Simulation summary

Formula; Space group; System; Method; Computed band gap [eV]
ScPdAs; F-43m; -; HSE06 hybrid DFT; 0.79
BaMg2In2; I4/mmm; -; HSE06 hybrid DFT; 0.00
MgInNO; Pmc21; -; r2SCANh; 1.66
Cu3Ca2Sb; R-3m; at the lattice parameters of Ca2Pd3Sb; HISS+SOC; 0.00